We ran r2SCAN on rhombohedral LiAlS₂ in R3m, rhombohedral and found that its formation energy from the elements is -1.39 eV per atom.
We ran LDA on trigonal PbHgS₂ in P3m1, trigonal (remark: doubtful: it includes the strain energy of another functional's geometry) and found that its formation energy from the elements is -0.39 eV per atom.
When BaIn in P-1 is calculated with r2SCAN, the formation energy from the elements is -0.57 eV per atom.
When Co5NiGe4 in Pm is calculated with SevenNet-l3i5 (machine-learned potential), the formation energy from the elements is -0.18 eV per atom.
We ran mBEEF on YMnTiSn2 in I-4m2 (remark: doubtful: it includes the strain energy of another functional's geometry) and found that its formation energy from the elements is -0.41 eV per atom.
When monoclinic ZrW₂MoSi₄ in C2/m, monoclinic is calculated with r2SCAN, the formation energy from the elements is -0.01 eV per atom.
We ran PBEsol on rhombohedral Ba₂SrV₂O₈ in R-3m, rhombohedral and found that its formation energy from the elements is -2.96 eV per atom.
We ran r2SCAN+rVV10 on tetragonal Pb₂TcO₄ in I4/mmm, tetragonal (remark: doubtful: it includes the strain energy of another functional's geometry) and found that its formation energy from the elements is -1.41 eV per atom.